LDA predicts that Ruddlesden-Popper Ba3Hf2O7 ((001) film at -2% biaxial strain, space group Ccce, the ideal Ruddlesden-Popper cell's axes a ≤ b, single domain at 0 K and fixed strain) (remark: not checked against measurements) has an avg. static dielectric constant κ of 27.7, a static dielectric constant ε<sub>s</sub> normal to the film plane of 23.9, a static dielectric constant ε<sub>0</sub> in the a direction of 29.6, a zero-frequency dielectric constant for E ∥ b of 29.6 and a zero-frequency relative permittivity for E ∥ c of 23.9.
r2SCAN + T-matrix gives an yttrium substitutional on germanium (Y<sub>Ge</sub>) in rutile germania (net charge -1 e) (remark: not checked against measurements; the defect's scattering is probably a little low; a charged defect's resonance can depend on the cell's size; rough, as an atom is too loosely held to be harmonic) a lowest frequency of resonant phonon scattering, identified from phase shifts, sharp or broad of 1.1 THz.
r²SCAN predicts that an O atom (bonded to 2 In and 1 Zn; 3.41 Å from the defect) at interstitial H (charge -1; as a hydroxyl; nearest metals Zn at 2.5 Å, In at 2.8 Å, In at 3.0 Å, In at 3.1 Å and Zn at 3.2 Å) in amorphous In-Ga-Zn oxide (In:Ga:Zn = 2:1:2) (remark: such values missed their lab check; a learned potential made the glass; metals trap two of the electrons, and in HSE06 such forms are almost never as stable as charge +1) has a C_Q(¹⁷O) of 5.20 MHz and a η (EFG) of 0.52.
r2SCAN on HSE06 geometries predicts that the fluorine–manganese complex (F<sub>i</sub>–Mn<sub>Ga</sub>) in alpha-gallium(III) nitride (charge +2, spin 1/2, about Cs symmetry, nucleus: Ga with 4 N at 1.93 to 2.00 Å, 3.21 Å from the atom with the most spin, mean of 2 alike) (remark: may be spin-contaminated; the isotropic part lacks core polarization; in a test radical the isotropic part was over 25% off the all-electron value) has an isotropic hf interaction constant a of ⁶⁹Ga of 25.0 MHz and an axial hyperfine coupling constant b of ⁶⁹Ga (with A∥ = a + 2b) of 1.27 MHz.